First-principles data

Calculations on P substituting for Te in La5InTe4 (space group I4/m) (1 in 16) with PBEsol yield an energy of substitution of 0.09 eV.
Calculations on K3CsH4S2Se2 (space group P1, #1) with PBEsol yield a volume of 25.8 Å^3/atom.
With r2SCAN, we obtain for Ba2Ru7O18 (space group P-1) (remark: doubtful) an E_form of -1.51 eV/atom.
With WC, we obtain for Ni2Co (space group P-3m1, #164) a volume of 10.4 Å^3/atom.